At the HSE06 (relaxed in HSE06) level, self-trapped holes (a peroxide at charge +2) in amorphous In-Ga-Zn oxide (In:Ga:Zn = 1:3:2) (mean over sites at the top of the valence band, Fermi level at the conduction band minimum, against the perfect film) (remark: a learned potential made the glass; not checked against measurements, and a related check on crystals missed) shows a defect formation energy, q = +2 of 4.29 eV and a defect formation energy, q = +1 of 2.36 eV.

At the transition-state theory on r²SCAN-D4//PBE0-D3(BJ) level, the gas-phase reaction AsH2(nPr) → AsH3 + propene (remark: not checked against measurements) shows a log10(k∞/s⁻¹) at 200 °C of -13.0, a log10(k∞/s⁻¹) at 300 °C of -8.3 and a log10(k∞/s⁻¹) at 400 °C of -5.0.

At the r²SCAN + transition-state theory with r²SCAN vibrations level, a palladium interstitial in Pd$_2$Al$_3$ (P$\bar{3}$m1, #164) (remark: this method missed its lab check on diffusion in compounds) shows a base-10 logarithm of the point-defect diffusivity (cm²/s) at 300 °C for migration within the basal plane of -20.0.

According to PBEsol ΔSCF on r²SCAN+rVV10 geometries, a surface Hf atom (bonded to 6 O; 1.9 Å below the surface's top heavy atom; one of 6 alike) of HfO$_2$($\bar{1}$11) (monoclinic, hydroxylated, 2.3 terminal OH nm⁻² + 2.3 bridging OH nm⁻²) (remark: its lab check passed, but had no case like this; less sure for a transition metal in a compound) has a Hf 4f7/2 binding energy shift relative to the substrate peak of 0.20 eV.

At the HSE06 (partly with r²SCAN force constants) + T-matrix and Boltzmann transport level, a carbon-on-nitrogen substitution in beta-Si$_3$N$_4$ (2c (on the threefold axis) N site, neutral, 1 unpaired electron, averaged over directions) (remark: the same calculation in r2SCAN missed its lab check; leaves out scattering by the defect's spin or reorientation; this method makes the pure crystal's conductivity far too high) shows a 300 K lattice thermal conductivity at a defect density of 1E17 cm-3 of 204 W/m-K, a lattice thermal conductivity κ$_L$ (300 K, 1e18 defects/cm³) of 204 W/m-K, a k$_L$ (300 K, defect conc. 1e19 cm⁻³) of 201 W/m-K, a lattice thermal conductivity at room temperature for a defect concentration of 1 × 10²⁰ cm⁻³ of 178 W/m-K and a 300 K lattice thermal conductivity at a defect density of 1E21 cm-3 of 107 W/m-K.

At the rev-vdW-DF2 level, the reaction Cu(dmap)2* → Cu(CH3N(CH3)CH2C(CH3)O)(dmap)* + H* on Al-terminated θ-CuAl2(001) precovered with 21.9 Cu per nm² (1.83 nm² cell, dmap: 1-dimethylamino-2-propoxide) (remark: the layer has a lower arrangement that the search missed; the barrier may be far too high, as the path may not begin at the reactant's lowest pose; the surface itself rearranges; the layer rearranges into a lower form than its reference; the layer is metastable) shows a C-H bond length in the transition state (breaking bond) of 1.69 Å, an imaginary frequency of the transition state (magnitude, rigid slab) of 610 cm⁻¹, a q$_{ads}$(TS), net Bader charge of -0.58 e and a zero-point energy contribution to the forward activation barrier of -0.21 eV.

At the a collision-limit estimate on PBE0-D3(BJ) with Lindemann falloff level, the gas-phase reaction CH3CH(CH3)CH2CH(CH3)CH3 → CH3CH(CH2)CH3 + CH3CHCH3 (remark: not checked against measurements) shows a log₁₀ k$_{ub}$ (s⁻¹), upper bound at T = 300 °C and p(N$_2$) = 100 Pa of -10.0.

At the binary-encounter-Bethe (BEB) theory on Hartree-Fock orbitals with an ωB97M-V threshold level, gaseous GeCl2Br (name: bromodichlorogermyl radical) (remark: not checked against measurements) shows a total cross section for ionization by electron impact at 70 eV of 12.8 Å², a total cross section for ionization by electron impact at 100 eV of 12.1 Å², a total cross section for ionization by electron impact at 200 eV of 9.17 Å², a total cross section for ionization by electron impact at 500 eV of 5.18 Å² and a total cross section for ionization by electron impact at 1000 eV of 3.09 Å².

At the rev-vdW-DF2//r²SCAN+rVV10 level, tricarbonyl(trimethylenemethane)ruthenium adsorbed on a full inhibitor layer of bis(dimethylamino)dimethylsilane (bound by SiMe2(NMe2)2 + H* → SiC4H12N* + C2H7N; 2.0 per nm²) on amorphous TiO$_2$ with 4.1 OH/nm² (1.46 nm² cell) (remark: not checked against measurements; one patch of a glass that a learned potential made) shows a non-dissociative adsorption energy (negative if bound) of -0.50 eV.

At the a collision-limit estimate on r²SCAN-D4//PBE0-D3(BJ) with Lindemann falloff level, the gas-phase reaction IrH(PF3)4 → IrH(PF3)3 + PF3 (remark: not checked against measurements) shows a log₁₀ k$_{ub}$ (s⁻¹), upper bound at T = 300 °C and p(N$_2$) = 100 Pa of 4.3.

According to DFT-r2SCAN, a boron-on-silicon substitution next to a missing silicon atom in 4H-SiC (on the hexagonal site of Si and the hexagonal site of Si, net spin 1 μB at charge 0 and 0 μB at charge -1) (remark: the same atoms are lower as another defect; may be a broken-symmetry spin state; the spin is unsure; such energies were too low in their lab check) has a vertical emission energy for radiative electron capture at charge state 0 of 1.55 eV, a vertical photoionization energy for electron emission from charge state -1 of 2.30 eV, a vertical emission energy for radiative capture of a hole by the defect in charge state -1 of 0.30 eV and a vertical photoionization energy for hole emission from charge state 0 of 1.06 eV.

At the r²SCAN+rVV10 level, atomic N adsorbed on Ir(111), with a quarter layer of O in fcc hollows (2×2) (coverage 0.98 per nm²) shows a net atoms-in-molecules (Bader) charge on the adsorbate of -0.72 e, a change in work function on adsorption (ΔΦ) of 0.15 eV and an absolute Hirshfeld spin moment of the adsorbate of 0.00 μ_B.

According to r²SCAN+rVV10, ZrO$_2$ in the polar orthorhombic Pca2_1 structure with Ce replacing 6.25% of the cations, the dopants filling adjacent (001) cation planes of the polar phase in turn (stress-free, Zr30Ce2O64 cell, uniform polarization reversal with oxygen crossing the cation planes, through Pbcm) has an anion switching displacement relative to the cations (mean) of 0.721 Å and an effective charge of an anion over its travel of -2.03 e.

At the DFT (LDA) level, Zn/Nb-substituted SrTiO$_3$ in the perovskite structure (1 Ti-site Zn and 2 Ti-site Nb per 4 f.u.) (lowest arrangement found, stress-free, space group P1, pseudocubic axes a ≤ b ≤ c, single domain at 0 K and fixed strain) (remark: the same calculation in r2SCAN+rVV10 missed its lab check; a very soft mode makes the permittivity uncertain along one axis; the cell is polar, so this may be a frozen ferroelectric's response; omits the quantum motion that keeps real SrTiO3 non-polar) shows a smallest eigenvalue of the static dielectric tensor of 97.7, a second-largest eigenvalue of the total (electronic + ionic) dielectric tensor of 177 and a static dielectric constant ε$_s$ (largest principal component) of 298.

At the ωB97M-V//ωB97X-D3(BJ) level, gaseous AlMe2(OMe2) (name: (dimethyl ether)dimethylaluminium) (remark: not checked against measurements) shows an AEA (anion consists of loosely bound fragments) of 0.46 eV.

According to ωB97M-V//ωB97X-D3(BJ), the gas-phase dissociative electron attachment e⁻ + SnCl3(OiPr) → SnCl3 + OiPr⁻ (remark: not checked against measurements) has a thermochemical onset at 0 K of 1.42 eV.